* tetragonal ordered Hg0.2Cd0.8Se (#82): HSE06 min. optical phonon freq. at Γ (imag. as negative) 37.91 cm⁻¹
* orthorhombic ZrAg5 (#65): PET-OMat-S (machine-learned potential) min. optical phonon freq. at Γ (imag. as negative) 80.32 cm⁻¹
* orthorhombic In5GaP6 (#21): PBEsol min. optical phonon freq. at Γ (imag. as negative) 62.82 cm⁻¹
* rhombohedral ordered In0.5Ga0.5Sb (#160): PBEsol min. optical phonon freq. at Γ (imag. as negative) 28.52 cm⁻¹
* 2H-silver, -1% (11-20) biaxial strain: r2SCAN min. optical phonon freq. at Γ (imag. as negative) 64.74 cm⁻¹
* rhombohedral ordered HgSe0.75Te0.25 (#160): r2SCAN min. optical phonon freq. at Γ (imag. as negative) 15.93 cm⁻¹
* chalcopyrite ZnSiSb2, +0.5% (100) biaxial strain: r2SCAN min. optical phonon freq. at Γ (imag. as negative) 60.65 cm⁻¹
* ZrTiZn4 (F-43m), +0.75% biaxial strain in the (001) plane: PBEsol min. optical phonon freq. at Γ (imag. as negative) 100.7 cm⁻¹
* Ni4TiGe3 (Im-3m): PBEsol min. optical phonon freq. at Γ (imag. as negative) -45.35 cm⁻¹
* monoclinic yttrium(III) selenide (Y2Se3) (#12), +1.5% (001) biaxial strain: PET-OMat-S (machine-learned potential) min. optical phonon freq. at Γ (imag. as negative) 69.77 cm⁻¹
* rhombohedral ordered In0.5Al0.5Sb (#160): HSE06 min. optical phonon freq. at Γ (imag. as negative) 32.45 cm⁻¹
* tetragonal MgLaCu (#129): PBEsol min. optical phonon freq. at Γ (imag. as negative) 68.05 cm⁻¹, basal-plane resistivity due to electron-phonon scattering at 300 K 50.76 uOhm cm, phonon-limited electrical resistivity ρc at 300 K 140.8 uOhm cm, λep 0.764, electron mean free path (EMFP) at 300 K 2.545 nm
* cubic Ba2GaSbO6 (#225): PBEsol min. optical phonon freq. at Γ (imag. as negative) 115.7 cm⁻¹, direction-averaged lattice contribution to the thermal conductivity at 300 K 5.968 W/mK, κl,avg (300 K, no isotope scattering) 5.995 W/mK
* trigonal ordered Cd0.625Hg0.125Zn0.25S (#156): r2SCAN min. optical phonon freq. at Γ (imag. as negative) 18.51 cm⁻¹, direction-averaged lattice contribution to the thermal conductivity at 300 K 2.573 W/mK, lattice thermal conductivity κ⊥ (normal to c) at 300 K 3.096 W/mK, lattice thermal conductivity in the c direction at 300 K 1.529 W/mK, κl,avg (300 K, no isotope scattering) 2.627 W/mK
* orthorhombic Ga2SeTe2 (#44), +1% (001) biaxial strain: PBEsol min. optical phonon freq. at Γ (imag. as negative) 44.82 cm⁻¹
* rhombohedral Li2TiI6 (#148): HSE06+D3 min. optical phonon freq. at Γ (imag. as negative) 46.73 cm⁻¹
* trigonal MgCd2Zn3Te6 (#156): PET-OMat-S (machine-learned potential) min. optical phonon freq. at Γ (imag. as negative) 20.58 cm⁻¹
* Y6InBiO2 (Fm-3m): r2SCAN min. optical phonon freq. at Γ (imag. as negative) 64.08 cm⁻¹
* Ga2AlInAs3Sb (Cm), -1% biaxial strain in the (100) plane: r2SCAN min. optical phonon freq. at Γ (imag. as negative) 65.50 cm⁻¹
* orthorhombic HfMo2N (#65): HSE03 min. optical phonon freq. at Γ (imag. as negative) 103.6 cm⁻¹
* trigonal CsRb2Br3 (#164), with the lattice vectors of CsRb2Cl3: N12 min. optical phonon freq. at Γ (imag. as negative) 48.45 cm⁻¹
* BaLa2Se3 (P-3m1), +2.4% shear strain between [11-20] and [0001]: PET-MAD-S 1.6 (machine-learned potential) min. optical phonon freq. at Γ (imag. as negative) 67.17 cm⁻¹
* In7P2As2Sb3 (R3m): PET-OMat-S (machine-learned potential) min. optical phonon freq. at Γ (imag. as negative) 20.22 cm⁻¹
* rhombohedral ordered Zn0.25Hg0.75Te (#160): PBEsol min. optical phonon freq. at Γ (imag. as negative) 18.99 cm⁻¹